## tetragonal thallium indium ditelluride (I4/mcm), -2% biaxial strain parallel to (100)
LDA results
computed smallest direct gap: 0.510 eV

## ZnTa4In5 (P4/mmm)
PBEsol results
remark: without LO-TO splitting
highest phonon wavenumber at q = 0 (without LO–TO splitting): 181 1/cm

## rhombohedral CdHg2Zn2S5 (R3m), external pressure of 4 GPa
PBEsol results
hole effective mass (harmonic mean over directions): 0.190 m0

## Ca2Mo2NO5 (P4/mmm)
r2SCAN+rVV10 results
volume: 12.0 Å3/atom

## WMo2Si2C5 (R3m)
PET-OMAD-S (machine-learned potential) results
polycrystalline shear modulus in the Voigt-Reuss-Hill approximation: 70.97 GPa
Hill-averaged Young's modulus: 192.7 GPa
single-crystal elastic constant C11: 319.5 GPa
single-crystal elastic constant C12: 152.0 GPa
single-crystal elastic constant C13: 165.2 GPa
single-crystal elastic constant C33: 452.6 GPa

## trigonal Ta6PdSn (P3)
PBEsol results
formation enthalpy: -0.09 eV atom⁻¹

## monoclinic Ga2Al8P4Sb5As (C2), +1% biaxial strain parallel to (001)
HSE06 results
computed electronic band gap: 1.35 eV

## tetragonal Ni2CoCuIn8 (P422)
r2SCAN results
volume: 18.6 Å3/atom

## orthorhombic LiAlTi2O6 (Pmm2)
SevenNet-l3i5 (machine-learned potential) results
remark: doubtful: it relaxed to a cell whose proportions differ from the given one's by over 8%
formation enthalpy: -2.70 eV atom⁻¹

## tetragonal EuNiSn3 (I4mm), +0.8% biaxial strain parallel to (001)
PBEsol results
magnetic moment per atom: 1.38 μ_B/atom

## monoclinic Cu2SiS3, +5.4% [100]/[010] shear strain
HSE06 results
conduction-band effective mass: 0.27 m0

## orthorhombic NiAg4 (Immm)
PBEsol results
remark: without LO-TO splitting
highest phonon wavenumber at q = 0 (without LO–TO splitting): 193 1/cm

## trigonal Hf2SnS2Se4 (P3m1), external pressure of 1 GPa
LDA results
remark: doubtful: the gap is so narrow that the bands may be inverted
conduction-band effective mass: 0.40 m0

## ZnN4H8Cl2 (C2/m)
HSE06 results
formation enthalpy: -0.44 eV atom⁻¹

## monoclinic C34H24O2 (C2/c)
r2SCAN+D4 results
volume: 9.5 Å3/atom

## monoclinic benzene (C6H6), external pressure of 1 GPa
LDA results
computed smallest direct gap: 4.004 eV

## TiCo4Pt (F-43m)
MACE-MPA-0 (machine-learned potential) results
volume: 12.4 Å3/atom

## monoclinic NbWSe4 (Pm)
GFN1-xTB (tight binding) results
bulk modulus B: 63 GPa

## orthorhombic PbZn2O3 (Immm)
r2SCAN results
computed smallest direct gap: 2.270 eV

## β-tellurium dioxide, -3% biaxial strain parallel to (001)
AK13 results
conduction-band effective mass: 0.63 m0

## orthorhombic Au6InSb (Pmm2)
PET-MAD-S 1.6 (machine-learned potential) results
remark: doubtful: it relaxed to a cell whose proportions differ from the given one's by over 8%
formation enthalpy: -0.01 eV atom⁻¹

## beta-tin(II) selenide (Cmcm), -3% biaxial strain parallel to (001)
rVV10 results
strain energy per atom: 9.913 meV per atom
average in-plane normal stress (+ tensile, − compressive): -1.959 GPa

## orthorhombic YAsTe (Pnma)
LAK results
remark: doubtful
reflectivity at 589 nm: 39.44 %
extinction coefficient κ (λ = 589 nm): 1.334

## trigonal Li2ThBi2 (P-3m1)
HSE06 results
computed electronic band gap: 0.67 eV

## tetragonal Co4RhAl5 (P4/mmm)
PBEsol results
formation enthalpy: -0.71 eV atom⁻¹

## orthorhombic Mo4Au (Fmmm)
PBEsol results
computed electronic band gap: 0.00 eV

## rhombohedral caesium niobate (CsNbO3) (R3m)
MACE-MPA-0 (machine-learned potential) results
formation enthalpy: -2.41 eV atom⁻¹

## BaCF (C2/m)
PBEsol results
conduction-band effective mass: 0.89 m0

## zeta-MnZn13
PBEsol results
mean bond length between the Mn site and its 12 nearest neighbours: 2.549 Å

## rhombohedral Ba3La4O9 (R3)
evGW0@r2SCAN results
computed electronic band gap: 4.50 eV

## trigonal Au5Ag4Sb (P3m1), external pressure of 8 GPa
r2SCAN results
length of lattice vector a: 4.451 Å
lattice parameter c: 11.16 Å
theoretical density: 13.34 g/cc
mean NN distance: 2.685 Å
minimum first-shell distance around Sb: 2.725 Å
longest center-to-vertex distance in the Sb coordination polyhedron: 3.212 Å

## monoclinic ZnSb2SeSCl2 (Cm)
r2SCANh results
computed smallest direct gap: 2.115 eV
median optical transition energy E_med: 4.971 eV